Computed values

Task: estimate the r2SCAN on r2SCAN+rVV10 geometries result for a C atom (in C7H15N2, which has no bond to the surface; bonded to H and 2 C) of reacted N,N'-dimethyl-2,4-pentanediimine (enamine) (turned into C7H15N2 (with H from the slab, with no bond to the surface)) on α-cristobalite SiO2(101) with 4.9 single silanols per nm² (coverage 0.61 per nm²) (remark: other products may be lower).
Answer: Bader charge of C (ground state) 0.10 e, Bader charge of C (with the core hole, counting its charge) -1.27 e and adsorbate's gain of Bader electrons with the core hole (which overstates the charge transfer) 0.07

Q: What does r2SCAN on r2SCAN+rVV10 geometries give for a C atom (bonded to 3 H and N; one of 4 alike) of intact adsorbed SiMe2(NMe2)2 on bare (111)-oriented iridium surface (surface concentration Γ = 0.98 nm⁻²)?
A: The Bader charge of C (ground state) is 0.25 e, the Bader charge of C (with the core hole, counting its charge) is -0.81 e, the adsorbate's gain of Bader electrons with the core hole (which overstates the charge transfer) is 0.46 and the range of the initial-state C 1s shifts over the like atoms (highest less lowest) is 0.07 eV.